We ran VASP (PBEsol with hybrid band edges) on gallium-doped Ge–5% Si alloy grown at 650 °C with a dopant concentration of 10^20.11 cm⁻³ and found that its log10 of the hole concentration in cm⁻³ is 20.11, its common logarithm of the compensating charge per cubic centimetre is 13.49 and its thermodynamic supersaturation is -0.169 eV.

When the (100) surface of AsNiSe (P2_13) (spin-restricted) is calculated with r2SCAN, the WF is 5.0 eV.

When ErF6Na3 (R3) is calculated with r2SCAN (remark: 4f levels left out), the theoretical minimum direct energy gap is 7.55 eV.

When ordered Mg0.5Zn0.5O (R-3m) is calculated with r2SCAN, the modulus of rigidity is 92 GPa and the Young's modulus of elasticity is 236 GPa.

We ran r²SCAN+rVV10 on costibite CoSSb (Pmn2_1) and found that its ΔEf is -0.4 eV per atom.

When Na2MgS2 (P3m1) is calculated with HSE06, the theoretical minimum direct energy gap is 3.29 eV.

When V3B5As (P-3m1) is calculated with r2SCAN, the crystal density is 5.33 g/cm³, the cohesive energy is 6.00 eV per atom and the electronic density of states at the Fermi level N(EF) is 0.444 per eV per atom.

We ran VASP (PBEsol) on ZrN (B1) at N richness 0.4 and found that its relative surface area of {100} faces is 100 %, its mean work function is 2.43 eV, its scatter in the work function φ is 0 meV and its averaged surface stress is 4.35 N/m.